Crystal; Space group; Method; Result
Pt-Ag-Zn compound PtAgZn₂; No. 123; r2SCAN meta-GGA; "interband ε2 at 3 eV 11; interband ε2 at 5 eV 6.2"
erbium copper silicide ErCuSi; No. 194; r2SCAN meta-GGA; "interband ε2 at 0.5 eV 6.4; interband ε2 at 0.75 eV 12; interband ε2 at 1 eV 64; interband ε2 at 1.25 eV 37; interband ε2 at 1.5 eV 24; interband ε2 at 2 eV 15"
Hf2MoAl3; R-3m; r2SCAN meta-GGA; "interband ε2 at 0.5 eV 52; interband ε2 at 0.75 eV 53; interband ε2 at 1 eV 39; interband ε2 at 1.25 eV 31; interband ε2 at 1.5 eV 23; interband ε2 at 2 eV 19"
Ca-Y-Bi compound CaY₅Bi₆; No. 12; r²SCAN+rVV10; "interband ε2 at 0.5 eV 2.9; interband ε2 at 0.75 eV 13; interband ε2 at 1 eV 16; interband ε2 at 1.25 eV 15; interband ε2 at 1.5 eV 12; interband ε2 at 2 eV 9.2"